Co at the Σ9 (114)[1-10] symmetric tilt grain boundary in fcc Cu (one solute atom per 1.08 nm²) was studied in DFT-r2SCAN (remark: this method missed its lab check), where its solute binding energy at the most stable site relative to a substitutional site in bulk Cu, negative if bound equals -0.01 eV.